Formula; System; Theory; Remark; Result
clean Ru(0001) surface; "C atom (in C14H18Ru; bonded to 2 H and 2 C; one of 2 alike) of reacted Ru(EtCp)2 (rearranged), surface coverage 0.99 nm⁻²"; r2SCAN+rVV10; other products may be lower; "shortest bond length C-H 1.09 Å; longest bond length C-H 1.10 Å; shortest bond length C-C 1.50 Å; longest bond length C-C 1.52 Å; height above the adsorbate-free surface's top heavy atom 5.2 Å"
bare wurtzite ZnO(10-10); "C atom (in C6H18N3Zr; bonded to 3 H and N; one of 6 alike) of the adsorbed product of the step Zr(NMe2)4 → Zr(NMe2)3* + NMe2*, coverage 0.75 per nm²"; r2SCAN+rVV10; the product may have lower forms; "shortest bond length C-H 1.09 Å; longest bond length C-H 1.10 Å; bond length C-N 1.44 Å; height above the adsorbate-free surface's top heavy atom 4.8 Å"